Computed values

| Compound | Symmetry | Case | Method | Remark | Result |
|---|---|---|---|---|---|
| LaTiO2Se | P4/mmm | - | AM05 | - | density of states within about 0.2 eV of the Fermi level 0.364 states/eV per atom |
| SnSi2 | P6/mmm | - | r²SCAN+D3(BJ) | - | density of states within about 0.2 eV of the Fermi level 0.512 states/eV per atom; mean Fermi velocity 10.93 10⁵ m/s; energy relative to the I41/amd structure 198.1 meV/atom |
| CeIrSi3 | No. 107 | - | PBE | doubtful | density of states within about 0.2 eV of the Fermi level 1.019 states/eV per atom; spin polarisation near the Fermi level 48.23 % |
| CoNiSi2 | No. 123 | - | PBEsol | - | density of states within about 0.2 eV of the Fermi level 0.518 states/eV per atom |
| Heusler AuCuZn2 | - | - | PBEsol | - | density of states within about 0.2 eV of the Fermi level 0.247 states/eV per atom; mean Fermi velocity 13.53 10⁵ m/s |
| Li2GaVO4 | C2/m | on the lattice of Li2GaAlO4 | LDA | - | density of states within about 0.2 eV of the Fermi level 0.355 states/eV per atom; spin polarisation near the Fermi level 99.25 %; largest spin moment on one atom 1.752 μB |
| Cr4C3N | No. 221 | - | LDA | not the ground state | density of states within about 0.2 eV of the Fermi level 1.107 states/eV per atom; spin polarisation near the Fermi level 36.29 %; largest spin moment on one atom 0.875 μB |
| 1T-PtSe2 | P-3m1 | +3% biaxial strain in the (0001) plane | r²SCAN+D3(BJ) | - | density of states within about 0.2 eV of the Fermi level 0.190 states/eV per atom; energy relative to the unstrained cell 19.22 meV/atom; mean in-plane stress, positive in tension 5.010 GPa |
| TaVCN | Pmm2 | - | PBEsol | - | density of states within about 0.2 eV of the Fermi level 0.662 states/eV per atom; largest spin moment on one atom 0.002 μB |
| YNb3C3 | No. 187 | biaxial ε∥ = -3%, (0001) plane | WC | - | density of states within about 0.2 eV of the Fermi level 0.526 states/eV per atom |
| antiperovskite Ni3ZnC | - | - | rSCAN | - | density of states within about 0.2 eV of the Fermi level 0.797 states/eV per atom |
| TiPt | No. 166 | - | r2SCAN | - | density of states within about 0.2 eV of the Fermi level 1.261 states/eV per atom; mean Fermi velocity 3.369 10⁵ m/s |